Co in R-3m by DFT-LDA → DOS within ~0.2 eV of EF 1.068 states/eV per atom, ⟨vF⟩ 2.949 10⁵ m/s, spin polarisation near the Fermi level -39.61 %, maximum site-projected spin moment 1.513 Bohr magnetons; vs measured: Co (phase not stated): ordered moment 1.71 μB (for Co, net of 3d and 4s parts, neutron diffraction)